Calculated properties

## C2H6 adsorbed on fluorinated rutile TiO2(110), with 5.2 terminal F and 5.2 bridging F per nm², coverage 0.87 per nm², intact
r²SCAN+rVV10 results
remark: the surface is metastable, as it has a lower form
closest nonbonded contact between adsorbate H and surface Ti: 3.46 Å
largest C-H bond length change, adsorbed minus free molecule: 0.001 Å
largest change in C-C bond length on adsorption: 0.001 Å

## amorphous In-Ga-Zn oxide (In:Ga:Zn = 1:3:6), O atom (neighbours Ga at 1.83 Å (which has 3 O), Zn at 2.04 Å (4 O), Zn at 2.12 Å (4 O), Zn at 2.21 Å (3 O); 2.49 Å from the defect) at an O vacancy (charge 0; the missing O was bonded to 1 Ga and 3 Zn; nearest metals Zn at 1.4 Å, Zn at 1.6 Å, Zn at 2.0 Å, Ga at 2.5 Å and Zn at 2.9 Å), 1 eV broadening, energy scale calibrated to ZnO's measured peak
r²SCAN with half a core hole results
remark: not checked against measurements; a learned potential made the glass
cross section at the 1st of 4 maxima in the O K-edge NEXAFS spectrum: 1.07 Mb
absolute height of the 2nd of 4 peaks in the oxygen K-edge absorption spectrum: 0.90 Mb
O K-edge XANES intensity at the top of peak 3 of 4 (as a cross section): 0.77 Mb
cross section at the 4th of 4 maxima in the O K-edge XANES: 0.52 Mb

## Si–Ge bond oxidation in Si(GeH3)(OH)2-GeH3 (SiGe cluster model) by aqueous Cl2, one-step oxidation, [etchant] = 1 M, 3 extra explicit H2O
ωB97M-V/SMD//B3LYP-D4 results
remark: this method missed its lab check; ωB97M-V's barriers for Ge and SiGe are far above those from measured etch rates
gas-phase electronic component of the free-energy barrier at 25 °C: -6.6 kJ mol⁻¹
ΔΔG‡_solv (continuum model, 25 °C): 18.4 kJ mol⁻¹
contribution of the zero-point energy change to the free energy of activation at 25 °C: 7.7 kJ mol⁻¹
thermal enthalpy contribution to ΔG‡ at 25 °C: -1.8 kJ mol⁻¹
entropy correction (-TΔS) to the Gibbs activation energy at 25 °C: 60.2 kJ mol⁻¹

## clean Ru(0001), ordered monolayer of the carboxylic acid C7H6O2 (R-COOH → RCOO* + ½ H2, R = phenyl), 4.54 × 10¹⁴ molecules/cm², 2 per cell
optB88-vdW on rev-vdW-DF2 geometries results
remark: not checked against measurements; noisy by about 0.05 eV
work function of the surface without the monolayer: 5.32 eV

## dissociation of gaseous BHCl2⁺ into BHCl and Cl⁺
ωB97M-V//ωB97X-D3(BJ) results
remark: not checked against measurements
dissociation energy D_0: 6.97 eV

## 1,2,4-triazole adsorbed on bare Mo(110), undissociated, 0.89 molecules/nm²
r²SCAN+rVV10 results
remark: this method missed its lab check
E_ads (negative for stable adsorption): -2.39 eV

## IrAl [Pm-3m], interstitial P, under 1 bar each of PH3 and H2, if no compound forms
r²SCAN+rVV10 on rescaled r²SCAN geometries results
remark: not checked against measurements; the real crystal is probably full of vacancies, unlike this ideal one; the small cell strains the interstitial, raising its energy
log10 of the phosphorus solubility (atoms per host atom) at 100 °C: -91.1
log10 of the phosphorus solubility (atoms per host atom) at 400 °C: -50.0
log10 of the phosphorus solubility (atoms per host atom) at 800 °C: -30.8

## Hf(NEtMe)4 adsorbed on hydroxylated hexagonal La2O3(0001), with 10.0 OH per nm², undissociated, 0.83 molecules/nm²
r²SCAN+rVV10 results
remark: one of several forms of this termination; the surface is metastable, as it has a lower form; a bond of the surface opens
slab deformation energy: 0.74 eV
adsorbate preparation energy: 0.98 eV
interaction energy (E_int) of the distorted fragments, adsorbate and surface: -3.53 eV
nonlocal correlation contribution to the adsorption energy (dispersion): -0.94 eV

## orthorhombic intermetallic SrNiIn4 [Cmcm], r2SCAN cell and atomic positions, with b > c > a
r²SCAN with spin–orbit coupling + Boltzmann transport with a constant mean free path results
remark: not checked against measurements
orbital MR (B ⊥ I, Bλ = 100 T nm, three-axis average): 4.5 %
orbital MR (B ⊥ I, Bλ = 1000 T nm, three-axis average): 87 %
three-axis-averaged longitudinal orbital magnetoresistance at Bλ = 100 T·nm: 1.4 %
three-axis-averaged longitudinal orbital magnetoresistance at Bλ = 1000 T·nm: 20 %

## amorphous hydrogenated silicon carbonitride (a-SiCN:H) containing 39 at.% hydrogen (Si36N22C28H54 model), reaction Si-H + H2 → Si-H + H2 of one molecule with one Si-H bond, for a single site chosen for its low-energy transition state, bond length 1.49 Å, the Si under attack bound to 1 H, 2 N and 1 C and the departing H to 1 Si
r²SCAN on r²SCAN+rVV10 geometries results
remark: the same calculation in r2SCAN+rVV10 missed its lab check on reaction energies; the glass is a bond-switching model; an exchange, so it measures only a rearrangement of the glass
energy of reaction (referenced to the free gas and pristine glass, with the byproduct desorbed to the gas phase, negative when favorable): 0.00 eV

## GaN (wurtzite), Li content 4.17% and Hf content 8.33% of cation sites, σ = 0, single SQS configuration, Ga42Hf4Li2N48
DFT-PBEsol results
remark: not checked against measurements
thickness-extensional coupling factor squared, k_t²: 2.8 %

## amorphous SiO2 surface at a coverage of 4.1 OH per nm², surface Si atom (bonded to 3 O, and to O of the adsorbate; 3.4 Å below the adsorbate-free surface's top heavy atom) beside adsorbed atomic O, adsorbed at an areal density of 0.69/nm²
PBEsol ΔSCF on r²SCAN+rVV10 geometries results
remark: its lab check passed, but had no case like this; one small patch, and a learned potential made the glass; the surface is metastable, as it has a lower form; a bond of the surface opens
Si 2p3/2 XPS peak position on a binding-energy scale zeroed at the adsorbate-free surface's vacuum level and calibrated with one measured line: 108.71 eV
silicon 2p3/2 core-electron binding energy shift (ΔCEBE) from the same level in the substrate: 0.12 eV

## dissociation of adsorbed SiFI into SiF* and I* on Si-terminated t-WSi2(112) (tetragonal)
harmonic transition-state theory on optB88-vdW//rev-vdW-DF2 results
remark: the same calculation in rev-vdW-DF2 missed its lab check on barriers; the surface itself rearranges; the saddle is mainly another motion than the bond's breaking
log10 of the reverse rate coefficient in s⁻¹ per surface site at 300 °C, for unit coverages of the reacting species: 10.4

## the gas-phase dissociative ionization e⁻ + SiF3(acac) → SiF2(acac)⁺ + F + 2 e⁻, acac: acetylacetonato
r²SCAN-D4//ωB97X-D3(BJ) results
remark: not checked against measurements
0 K thermochemical threshold energy: 11.30 eV

## gaseous Rh(EtCp)(C2H4)2, name: (ethylcyclopentadienyl)bis(ethylene)rhodium
ωB97M-V without VV10//ωB97X-D3(BJ) results
permanent dipole moment: 1.05 D

## 3R-MoS2 [R3m], B interstitial (B_i)
G0W0@r²SCAN + r²SCAN+rVV10 relaxation energies results
remark: a lower state may be missing; a charge may not be stable; not converged with the cell's size; not checked against measurements
(+/2+) charge transition level above the VBM: -0.17 eV
(0/+) charge transition level above the VBM: 0.61 eV
(-/0) charge transition level above the VBM: 0.67 eV

## gaseous HfF2(NMe2)2⁺, doublet, cation of: bis(dimethylamido)difluorohafnium
ωB97X-D3(BJ) results
Hf Hirshfeld charge: 0.97 e
Hirshfeld charge per F atom: -0.25 e
least positive Hirshfeld partial charge on a dimethylamido (NMe2) ligand: 0.10 e
maximum dimethylamido ligand charge (Hirshfeld): 0.44 e
Hf Hirshfeld spin population: -0.03
Hirshfeld spin population ρ_spin of each F: 0.00

## amorphous Ga-Zn-O with Ga:Zn = 1:5, Zn atom (bonded to 3 O and 1 H; to 4 O without the defect; 1.79 Å from the defect) at an O vacancy holding two H (charge +2; as one H on metal and a hydroxyl; the missing O was bonded to 2 Ga and 1 Zn; nearest metals Ga at 1.4 Å, Zn at 1.9 Å, Ga at 2.3 Å, Zn at 3.6 Å and Zn at 3.6 Å)
HSE06 on r²SCAN geometries results
remark: such values missed their lab check; a learned potential made the glass; includes a lasting rearrangement of the glass
⁶⁷Zn quadrupole coupling constant (C_Q): -28.4 MHz

## aqueous cleavage of the Al-N bond of Al(OH)2(H2O)-NHAl(OH)2(H2O) (a cluster model of AlN) by H2O2 (keeping its O-O bond), 3 additional explicit waters, etchant concentration 1 mol/L, via initial coordination of the entering group to the metal
ωB97M-V/SMD//B3LYP-D4 results
remark: this method missed its lab check; the metal has fewer neighbors than in many solids, so may react far more easily than its film; the metal may hold too few waters; ωB97M-V's barriers on metals are below measured ones; forms with a further bridge, which can be much lower, were left out
gas-phase electronic component of the free-energy barrier at 25 °C: 38.4 kJ mol⁻¹
ΔΔG‡_solv (continuum model, 25 °C): 27.5 kJ mol⁻¹
contribution of the zero-point energy change to the free energy of activation at 25 °C: -9.9 kJ mol⁻¹
thermal enthalpy contribution to ΔG‡ at 25 °C: 0.7 kJ mol⁻¹
entropy correction (-TΔS) to the Gibbs activation energy at 25 °C: -0.9 kJ mol⁻¹

## slab model of the orthorhombic Pbcn ZrO2 (110) surface (free-standing, 4 cation layers), hkl relative to a 5.0 Å × 5.6 Å × 5.2 Å cell, unpassivated
HSE06 on r²SCAN+rVV10 geometries results
remark: not checked against measurements
energy of the parent bulk crystal relative to the bulk monoclinic (P21/c) phase: 112.1 meV per cation

## tetragonal (P42/nmc) Hf0.5Zr0.5O2 with V on 6.25% of the cation sites and N on 3.12% of the anion sites, stress-free, one quasi-random Hf15Zr15V2O62N2 cell
r²SCAN+rVV10 results
volume per cation: 33.31 Å^3

## adsorbed HfCl4 on a hydroxylated rutile SnO2(110) slab with 4.7 terminal OH and 4.7 bridging OH per square nanometre, undissociated, 0.78 molecules/nm²
r²SCAN+rVV10 results
remark: not checked against measurements; depends on the slab's thickness
E_ads (negative for stable adsorption): -1.91 eV

## clean Ir(111), C atom (bonded to H and 2 C, and to Ir of the surface) of intact adsorbed (1,3-cyclohexadiene)(methylcyclopentadienyl)iridium, adsorbed at an areal density of 0.98/nm²
RPBE ΔSCF on r²SCAN+rVV10 geometries results
remark: its lab check passed, but had no case like this; partly dissociated, with a bond stretched by over 18%
Fermi-referenced C 1s XPS binding energy calibrated to a single measured peak: 283.90 eV

## isolated neutral Te–Xe atom pair, lowest state found, head-on (180° c.m. scattering), c.m. energies
scalar-relativistic Hartree-Fock results
remark: not checked against measurements
closest-approach distance at 1000 eV: 0.754 Å
closest-approach distance at 3000 eV: 0.538 Å

## oxygen interstitial (O_i) in a-In-Ga-Zn-O with In:Ga:Zn = 1:3:2, averaged over sites
HSE06 (relaxed in HSE06) results
remark: a learned potential made the glass; not checked against measurements, and a related check on crystals missed; the RPA puts such levels lower in energy
(2-/0) charge transition level below the CBM: 1.32 eV

## monoclinic HfO2 [P21/c], O vacancy (V_O), O sublattice position coordinated by 3 Hf atoms, mean separation 2.08 Å, total spin magnetization 0 μB (charge state +2), 1 μB (charge state +1)
HISS + one-dimensional multiphonon theory with HSE06 coupling results
remark: other routes probably dominate; such values missed their lab check badly, and real capture can be far faster
direct NMP electron capture cross section, 300 K, charge state +2: 1.1e-16 cm²

## electron-induced heterolytic cleavage CrO2Cl(NH2) → CrOCl(NH2)⁺ + O⁻ in the gas phase
PBE0-D3(BJ)//ωB97X-D3(BJ) results
remark: not checked against measurements; the double hybrid and the other functionals disagree
0 K thermochemical threshold energy: 11.84 eV

## amorphous WO3 surface bearing 4.1 OH groups per square nanometer, a model of the native oxide on W metal, reaction O-H* + MoCl5 → O-MoCl4* + HCl at a full inhibitor layer of (dimethylamino)trimethylsilane (bound by SiMe3(NMe2) + H* → SiC3H9* + C2H7N; 2.7 per nm²), less one molecule per cell,, in-plane cell area 1.46 nm², pressure of the gas 10 Pa
transition-state theory on rev-vdW-DF2//r²SCAN+rVV10 results
remark: not checked against measurements; from a constrained structure, not a true saddle; may be too low, as electrons probably enter the slab's coarsely sampled conduction band; one patch of a glass that a learned potential made; with estimated vibrations
Arrhenius activation energy at 400 °C, relative to the adsorbed state: 1.49 eV
base-10 logarithm of the unimolecular rate constant from the adsorbed state in s⁻¹ at 400 °C: 2.1
log10 of the reaction probability per surface collision at 400 °C: -10.6

## zero-bias (short-circuit) capacitor with Mo(110) contacts on both faces of a P42/nmc ZrO2(100) layer, 8 cation planes thick, clamped to the polar phase's lattice, pseudocubic indices, fourfold axis in the plane along the polar phase's long axis, bcc Mo strained to fit the film, abrupt single-domain model, planes counted from an interface, mean of both sides
r²SCAN+rVV10 results
remark: not checked against measurements
cation ⟨q_Bader⟩ in cation layer 1: 2.34 e
cation ⟨q_Bader⟩ in cation layer 2: 2.67 e
cation ⟨q_Bader⟩ in cation layer 3: 2.68 e
cation ⟨q_Bader⟩ in cation layer 4: 2.68 e

## substitutional Ti on an Zn site with added H near the amorphous Al2O3/amorphous InGaZn4O7 interface, a-InGaZn4O7 side of interface 1, d = 2.3 Å
HISS results
remark: one site in one model; includes a wider rearrangement of the stack; a lower state of another sort isn't counted; not checked against measurements
energy required to remove the H atom to a free atom, with the Fermi level at the CBM of amorphous InGaZn4O7: 2.40 eV

## Ti(OiPr)4 adsorbed on bare cubic TaN(100), distorted, coverage 0.65 per nm², intact
rev-vdW-DF2 results
remark: the same calculation in r2SCAN+rVV10 missed its lab check; the thin slab distorts; the surface is metastable, as it has a lower form
E_ads (negative for stable adsorption): -4.61 eV

## C2/m β-Ga2O3 with 4.17% Mo-for-Ga substitution (1.6×10²¹ dopants per cm³), ordered array of neutral impurities, 6 nearest-neighbor O, pure host's r2SCAN lattice, spin-orbit coupling neglected
DFT-r2SCAN results
remark: not checked against measurements
magnetic moment per dopant atom: 3 μB
site-projected magnetic moment of Mo: 2.51 μB
magnetic moment on the ligands of Mo: 0.12 μB